Computed values

Al8Zr3Y (space group P3m1), neutral aluminum vacancy (site 2 of 4), 36-atom supercell, referenced to the pure elements; HSE (remark: doubtful: it includes the strain energy of another functional's geometry); ΔE_f: 2.63 eV
AgCr4AlS8 (space group F-43m), neutral Ag interstitial, 28-atom cell, from the pure elements; r²SCAN (remark: not the ground state); ΔE_f: 2.40 eV
NiAg4Al5 (space group Pm), neutral Ni-on-Al antisite (site 1 of 5), 40-atom cell, from the pure elements; optB86b-vdW (remark: doubtful: it includes the strain energy of another functional's geometry); ΔE_f: -0.53 eV
ordered Ga1.5Al0.5NAs (space group Pm), neutral nitrogen vacancy (next to 2 Al and 2 Ga), 32-atom supercell, referenced to the pure elements; HSE (remark: doubtful: it includes the strain energy of another functional's geometry); ΔE_f: 0.89 eV